Task: estimate the scalar-relativistic r²SCAN result for an isolated Sn⁰–W⁰ atom pair (sign convention: + for a positive W end, state: lowest found).
Answer: dipole moment μ at an interatomic distance of 0.9 Å 5.36 D, dipole moment μ at an interatomic distance of 1 Å 5.51 D, dipole moment μ at an interatomic distance of 1.1 Å 5.16 D, dipole moment μ at an interatomic distance of 1.2 Å 2.50 D, dipole moment μ at an interatomic distance of 1.3 Å 2.17 D and dipole moment μ at an interatomic distance of 1.4 Å 1.81 D

Q: What does ωB97M-V/SMD//B3LYP-D4 with no outer waters and a literature proton hydration energy give for the aqueous equilibrium [Sb(OH)5(H2O)] ⇌ [Sb(OH)6]⁻ + H⁺ (remark: this method missed its lab check; the method's mean absolute error on like measurements is 4.1 log units)?
A: The −log Ka at 25 °C is -0.2 and the standard free energy of reaction (ΔG°_r, 25 °C) is -1.0 kJ mol⁻¹.

Q: What does HSE06 ΔSCF on r²SCAN+rVV10 geometries give for a surface Si atom (bonded to 4 O, and to N of the adsorbate; 1.5 Å below the adsorbate-free surface's top heavy atom) beside intact adsorbed NH3 on SiO2 (amorphous, dried, strained and exposed Si, free OH: 1.4/nm²) (θ = 0.69 nm⁻²) (remark: its lab check passed, but had no case like this; one small patch, and a learned potential made the glass; the surface is metastable, as it has a lower form)?
A: The Si 2p3/2 XPS peak position on a binding-energy scale zeroed at the adsorbate-free surface's vacuum level and calibrated with one measured line is 109.51 eV and the Si 2p3/2 core-level shift with respect to the substrate line is 0.66 eV.

Q: What does RPBE give for a •N=Si2 center near the Si3N4 interface with polar GaN surfaces (3.3 Å into the amorphous Si3N4 from interface 2, the N face, (000-1), of GaN against Si3N4, total charge 0, reaction: N-H → bare N + H on a nearby anion) (remark: one path at one site in one model; the reactants have a lower arrangement; not checked against measurements)?
A: The energy of the initial state relative to the neutral passivated site alone is 0.30 eV.

Task: estimate the r²SCAN + defect scattering theory result for an O_i center in hexagonal Al5W (P6_322, no. 182) (remark: not checked against measurements; only the initial slope, as a whole at.% may add far less).
Answer: Tr(Δρ0)/(3c) (c → 0) 8.86 μΩ cm per at.%, a-axis residual resistivity per atomic percent in the dilute limit 8.95 μΩ cm per at.% and Δρ0,c per at.% in the dilute limit 8.67 μΩ cm per at.%

Task: estimate the PBEsol on r²SCAN geometries result for Cu at an Hf site in a-Hf41Si11N48 (site average) (remark: not checked against measurements; a learned potential made the glass).
Answer: substitutional formation energy referenced to bulk Cu and bulk Hf 3.20 eV

Q: What does r²SCAN+rVV10 give for wurtzite AlN co-doped with 12.5% Mg and 12.5% Zr on the cation sublattice, with the dopants forming complete columns along the c axis (Al36Mg6Zr6N48 periodic cell, no epitaxial constraint, relaxed lattice)?
A: The effective coordination number of nitrogen is 3.8 and the mean bond length of nitrogen atoms is 1.928 Å.

Task: estimate the transition-state theory on r²SCAN+rVV10 result for MoO2Cl2 adsorbed on a full inhibitor layer of 1,2,4-triazole (bound by triazole + OH* → C2H2N3* + H2O; 2.7 per nm²), less one molecule per cell, on amorphous Al2O3 film surface with an areal OH density of 7.2/nm² (1.11 nm² slab cell, gas phase at 10 Pa) (remark: not checked against measurements; one patch of a glass that a learned potential made; the slab has a lower form; with estimated vibrations).
Answer: lg θeq for molecular adsorption at 400 °C, with no reactions considered -2.2

Task: estimate the DFT-r2SCAN result for titanium at a Σ13 (431)[-111] symmetrical tilt grain boundary in body-centered cubic molybdenum (0.99 solute atoms/nm²) (remark: this method missed its lab check; the solute's site lies off the boundary plane).
Answer: segregation energy at the most favorable segregation site, referenced to the lowest-energy bulk Mo site (negative means segregation is favorable) -0.04 eV

Task: estimate the transition-state theory on rev-vdW-DF2//r²SCAN+rVV10 result for the reaction Si2H6(g) → SiH3* + SiH3* (dissociative adsorption; the two halves go to the two atoms of one dimer) at whichever two nearby dimer atoms give the lowest path (bare Si and bare Si) on clean Si(001) 2×1 (2.36 nm² surface cell) (remark: r2SCAN+rVV10 missed its lab check on barriers; a lower path may exist).
Answer: log10 k (s⁻¹) for barrier crossing from the adsorbed state, 800 °C 9.4 and log10 k (s⁻¹) for barrier crossing from the adsorbed state, 1000 °C 9.9

Task: estimate the harmonic transition-state theory on optB88-vdW//rev-vdW-DF2 result for the reaction Al(N(CH3)2)(C2H5)2* → Al(N(CH3)2)(C2H5)* + C2H5* on Al/Sc-terminated Al3Sc(111) (remark: the same calculation in rev-vdW-DF2 missed its lab check on barriers).
Answer: base-10 logarithm of the forward reaction rate constant in s⁻¹ at 200 °C 7.4, base-10 logarithm of the forward reaction rate constant in s⁻¹ at 300 °C 8.4, base-10 logarithm of the forward reaction rate constant in s⁻¹ at 400 °C 9.0, log10(k_rev/s⁻¹) at 300 °C, per site at unit coverages 7.1 and log10 of the reactive sticking probability at 300 °C 0.0

Q: What does transition-state theory on rev-vdW-DF2//r²SCAN+rVV10 (no better than guessing on published processes) give for the initial uptake of tricarbonyl(2,3-dimethylbutadiene)ruthenium after the inhibitor trimethoxy(propyl)silane (100 Pa; a layer with a one-molecule gap in each cell wherever it stays) on bare Ru(0001) versus methylated amorphous SiO2 (SiOCH model) with 2.8 Si-CH3 per nm² and 1.4 OH per nm² (partial pressure of the precursor: 10 Pa) (remark: this method missed its lab check on sticking probabilities; first steps on ideal surfaces, not a film's selectivity; one patch of a glass that a learned potential made; the slab may have a lower form; this approach missed its lab check on selectivity; uptake on Ru(0001) is rough; uptake on SiOCH may be too low)?
A: The lg of the substrate-to-substrate uptake rate ratio, Ru(0001) divided by SiOCH, T = 150 °C is 14.3.

Q: What does DFT-r2SCAN give for the Ti-C pair (Ti on Al's site and C off-centre on a vacant Ni site) in NiAl (Pm-3m) (CsCl type structure, 108-site supercell)?
A: The distance between the titanium and carbon atoms in the most energetically favorable arrangement found is 1.96 Å.

Task: estimate the r²SCAN+rVV10 result for the reaction Ga(CH3)2* + F* → Ga vacancy + GaF(CH3)2(g) at a top Ga atom (originally bonded to 6 F) on sixfold-coordinated site on GaF3(01-12) (2.01 nm² surface cell) (remark: not checked against measurements; a state may be metastable).
Answer: etch product desorption energy 3.50 eV

Task: estimate the r²SCAN+rVV10 result for t-phase (P42/nmc) HfO2 with Y and Gd dopants on 3.12% and 3.12% of the cation sites and compensating vacancies on 1.56% of the O sublattice (no applied stress, one SQS realization with cell contents Hf30YGdO63).
Answer: effective coordination number of yttrium 7.6, mean bond length of yttrium atoms 2.307 Å, effective coordination number of hafnium 6.7, mean bond length of hafnium atoms 2.141 Å, effective coordination number of gadolinium 7.8 and mean bond length of gadolinium atoms 2.346 Å

Task: estimate the transition-state theory on optB88-vdW//r²SCAN+rVV10 result for the reaction aniline → C6H6N* + H* (by C-H scission) on bare WC(0001), ending in W (0.88 nm² slab cell, gas phase at 10 Pa) (remark: r2SCAN+rVV10 missed its lab check on sticking probabilities; with estimated vibrations).
Answer: log10 of the surface reaction rate constant relative to the adsorbed state, k in s⁻¹, T = 250 °C 2.2

Q: What does r²SCAN+rVV10 give for the reaction Si-O + H2O → Si-OH + H-O of one molecule with one Si-O bond in amorphous HfSiO4 (at one 1.68 Å bond picked for a low product, with the attacked Si bonded to 4 O, and the leaving O to 2 Si at an angle of 130° to the bond) (remark: this method missed its lab check on reaction energies; a learned potential made the glass; other bonds change too; the search is unsure in glasses with a metal)?
A: The change in Gibbs free energy on reaction at 1 bar per gaseous species and 25 °C is -0.43 eV, the change in Gibbs free energy on reaction at 1 bar per gaseous species and 400 °C is 0.20 eV and the change in Gibbs free energy on reaction at 1 bar per gaseous species and 900 °C is 1.01 eV.

Task: estimate the B2GP-PLYP-D3(BJ)//ωB97X-D3(BJ) result for the gas-phase ion-pair formation e⁻ + AlFCl → AlF⁺ + Cl⁻ + e⁻ (remark: not checked against measurements).
Answer: 0 K thermochemical threshold energy 8.95 eV

Task: estimate the ωB97M-V//ωB97X-D3(BJ) result for the gas-phase reaction between RuO4 and NH3 yielding the addition product RuO2(NH2O)(OH) (remark: not checked against measurements; part of the path wasn't followed, so the barrier may be higher).
Answer: 298 K activation enthalpy for the singlet channel measured from the separated-reactant asymptote 76.9 kJ mol⁻¹

Q: What does r²SCAN-D4//ωB97X-D3(BJ) give for the gas-phase dissociative ionization e⁻ + BiH2 → BiH + H⁺ + 2 e⁻ (remark: not checked against measurements)?
A: The 0 K thermochemical threshold energy is 15.73 eV.

Q: What does DFT-r2SCAN give for an In atom (bonded to 5 O; 3.62 Å from the defect) at an O vacancy holding two H (charge 0; as two H on metals; the missing O was bonded to 2 Ga and 1 Zn; nearest metals Zn at 1.8 Å, Ga at 2.0 Å, Ga at 2.2 Å, In at 3.6 Å and Zn at 3.7 Å) in InGaZnO4 quenched into the amorphous state at 270 K ps⁻¹ (remark: such values missed their lab check, which had only other elements; a learned potential made the glass; includes a lasting rearrangement of the glass)?
A: The ¹¹⁵In quadrupolar coupling constant C_Q is -246 MHz and the electric field gradient asymmetry parameter is 0.65.

Q: What does r²SCAN+rVV10 give for HfCp2Cl2 adsorbed on bare α-MoO3(010) (coverage 0.77 per nm², intact) (remark: the gap nearly closes, so it's sensitive to the cell and method)?
A: The closest nonbonded contact between adsorbate Hf and surface O is 3.60 Å, the largest change in Hf-Cl bond length on adsorption is 0.023 Å and the largest change in Hf-C bond length on adsorption is -0.017 Å.

Task: estimate the PBEsol on rescaled r²SCAN geometries result for a freestanding 0.22 nm (100) film of cubic cobalt monosilicide (P2_13, no. 198) (4 atomic planes, top and bottom Co/Si-terminated and truncated 0.87 Å above the next Co/Si plane) (remark: the relaxation wasn't fully converged; functionals differ widely on its moments).
Answer: N(EF) 1.46 states/(eV atom)

Task: estimate the TASK on r²SCAN+rVV10 geometries result for a shorted metal-ferroelectric-metal structure of Pca2_1 Hf0.5Zr0.5O2(001) with Mo(110) as top and bottom electrodes (8 cation planes thick, ordered alloy, bcc Mo strained to fit the film, abrupt single-domain model, polarization counted from cubic fluorite, with Ta in place of all the outermost cations and 1/2 O added for each outermost cation at its top interface, polarized away from the top interface) (remark: not checked against measurements).
Answer: Δ(E_CBM − EF) at the top interface relative to the stoichiometric termination 0.45 eV